compound & symmetry & theory & calculated single-layer band gap [eV] \\
\hline
InVTe2O8 & P21/c & HSE & 4.68 \\